Calculated properties

scalar-relativistic r2SCAN predicts that a two-atom system of uncharged Hf and Tl in free space (lowest electronic state found, the interaction energy over the bare nuclei's repulsion) (remark: not checked against measurements) has a screening function Φ(R = 0.45 Å) of 0.0413, a screening function Φ(R = 0.5 Å) of 0.0322, a screening function Φ(R = 0.6 Å) of 0.0197, a screening function Φ(R = 0.7 Å) of 0.0127, a screening function Φ(R = 0.8 Å) of 0.00838 and a screening function Φ(R = 0.9 Å) of 0.00564. G0W0@ωB97X-D3(BJ)//ωB97X-D3(BJ) predicts that gaseous MoCl3(PMe3) (name: trichloro(trimethylphosphine)molybdenum) (remark: not checked against measurements; a ground state's spin is unsure) has an EB of occupied level 1 (numbered from the HOMO, degenerate levels grouped) of 7.3 eV, an EB of occupied level 2 (numbered from the HOMO, degenerate levels grouped) of 8.3 eV, an EB of occupied level 3 (numbered from the HOMO, degenerate levels grouped) of 8.5 eV, an EB of occupied level 4 (numbered from the HOMO, degenerate levels grouped) of 10.4 eV, an EB of occupied level 5 (numbered from the HOMO, degenerate levels grouped) of 10.7 eV and an EB of occupied level 6 (numbered from the HOMO, degenerate levels grouped) of 10.9 eV. DFT-r2SCAN predicts that an O atom (bonded to 3 Ga and 1 Zn; 3.04 Å from the defect) at an O vacancy with one H 3.5 Å away (charge -1; as H on metal; the missing O was bonded to 1 In and 3 Zn; the metals nearest to the vacant site are In at 1.6 Å, In at 1.8 Å, Zn at 2.0 Å, Zn at 3.6 Å and In at 3.9 Å) in a-InGaZnO4 model prepared by cooling at 270 K/ps (remark: not checked against measurements; a learned potential made the glass; metals trap two of the electrons, and in HSE06 such forms are almost never as stable as charge +1; includes a lasting rearrangement of the glass; without the cell's charged background, about 0.2 eV higher per unit of positive charge; with the core hole its sign may differ) has a ΔEB(O 1s, initial state) with respect to the pristine-film O average of 0.83 eV and a ΔEB(O 1s, initial state) with respect to the same site in the defect-free cell of -0.07 eV. RPBE on rescaled r2SCAN geometries gives a freestanding 0.8 nm thick membrane with (010) surface orientation, made of orthorhombic Ru2Si [Pnma] (4 atomic layers, 300 K, current along [100]) (remark: not checked against measurements) a conductance per unit width in the ballistic limit (Fermi energy shifted by -0.2 eV) of 3.27 G₀/nm, a conductance per unit width in the ballistic limit (Fermi energy shifted by -0.1 eV) of 3.58 G₀/nm, a conductance per unit width in the ballistic limit (Fermi energy shifted by +0.1 eV) of 4.27 G₀/nm and a conductance per unit width in the ballistic limit (Fermi energy shifted by +0.2 eV) of 4.66 G₀/nm. DFT-PBEsol gives interstitial helium atom at the 1/2⟨110⟩ edge dislocation in cubic Au [Fm-3m] (Burgers vector 1/2⟨110⟩, line along ⟨112⟩, glide plane (111), one defect per 10.0 Å of line) a He nearest-neighbour distance in bulk of 2.12 Å and a Löwdin charge of He in the bulk of 0.04 e. DFT-HSE06 predicts that the Ti–Hf complex (Ti_Zr–Hf_Zr) in monoclinic ZrO2 [P21/c] (charge -1, spin 1/2, about C1 symmetry, nucleus: O with 2 Zr at 2.01 to 2.12 Å and 1 Ti at 2.05 Å, 2.05 Å from the atom with the most spin) has a smallest-magnitude principal value of the ¹⁷O hyperfine tensor of 0.56 MHz, an intermediate-magnitude principal value of the ¹⁷O hyperfine tensor of 5.95 MHz, a largest-magnitude principal value of the ¹⁷O hyperfine tensor of 6.74 MHz and a core correction A1c to the ¹⁷O Fermi-contact hyperfine coupling of 0.10 MHz. DFT-r2SCAN gives interphase-boundary diffusion of H along coincidence-matched Ir(111)/Al-terminated α-Al2O3(0001) (matched at 3:1 surface cells, rotated by 30°, Al2O3 strained by -1.1% and -1.1%) (remark: this method missed its lab check; an idealized interface; the cell's two interfaces act on each other across the thin layer) an activation energy for migration of interstitial H along [-101] of 0.22 eV and an activation energy for migration of interstitial H along [1-21] of 0.22 eV. r2SCAN on r2SCAN+rVV10 geometries gives one NO molecule in SiO2 glass with six Si atoms per OH group (represented by Si36O75H6) (at one cell's bottleneck, in a ring of 7 Si and 7 O atoms, centred 2.02 Å from the nearest atom of the undisturbed glass, closest contact O to H 2.38 Å) (remark: not checked against measurements; the glass is a bond-switching model; the search can miss sites where the gas takes an electron or reacts; the top is approximate, as no saddle converged) a permeation activation energy EP (maximum along the most favorable pathway through the glass, measured from the free gas) of 1.02 eV and a diffusion barrier (highest point on the lowest-barrier path through the glass, relative to the lowest-energy site) of 1.14 eV.